Simulation summary

At the r²SCAN level, Ga$_{36}$AsN$_{35}$ (#6) shows a volume of 11.6 Å³/atom.